Task: estimate the rVV10 result for HfSn2SSe5 [#156].
Answer: mean electron mass 0.41 m_e

Q: What does r²SCAN give for Rb2SnCl4 [C2/m] (remark: doubtful)?
A: The mean electron mass is 0.81 m_e.

Task: estimate the rev-vdW-DF2 result for CAl4Cl6O [R3m].
Answer: mean electron mass 1.47 m_e

Q: What does r2SCAN+rVV10 give for tungsten(IV) telluride [#187] ((0001) biaxial strain, ε = -1%)?
A: The mean electron mass is 0.45 m_e.

Task: estimate the EV93 result for K2BaMnV2O8 [P-3m1].
Answer: mean electron mass 1.88 m_e

Task: estimate the r2SCAN+D3(BJ) result for ordered Sc2Se1.5Te1.5 [#166] ((0001) biaxial strain, ε = +0.75%).
Answer: mean electron mass 0.63 m_e

Task: estimate the GGA-PBEsol result for HfGeSi2O8 [#143] ((0001) biaxial strain, ε = -0.8%).
Answer: mean electron mass 0.65 m_e

Q: What does r2SCAN+rVV10 give for Mg7PbS6Se2 [#156] (at the lattice parameters of CdMg7S6Se2)?
A: The mean electron mass is 1.23 m_e.

Task: estimate the GGA-PBEsol result for ordered NaTa0.75Nb0.25O3 [#229] (remark: doubtful).
Answer: mean electron mass 0.39 m_e

Task: estimate the r²SCAN result for ordered Mg0.2Cd0.4Hg0.4S [#160].
Answer: mean electron mass 0.11 m_e

Q: What does HSE give for HfY2MgO6 [#148]?
A: The mean electron mass is 0.60 m_e.

Q: What does r²SCAN give for CaPb2Zr3O9 [Cmmm] (at 4.5 GPa)?
A: The mean electron mass is 0.60 m_e.

Q: What does HSE give for BaB2HfO6 [#148]?
A: The mean electron mass is 1.17 m_e.

Task: estimate the rVV10 result for C5FeO5 [C2/c] (-2% biaxial strain in the (001) plane) (remark: doubtful).
Answer: mean electron mass 4.96 m_e

Q: What does GGA-PBEsol give for GaBa2O3Br [#129]?
A: The mean electron mass is 0.34 m_e.

Q: What does r²SCAN give for rhombohedral bismuth iron oxide (+1.8% shear deformation between [0001] and [11-20])?
A: The mean electron mass is 3.75 m_e.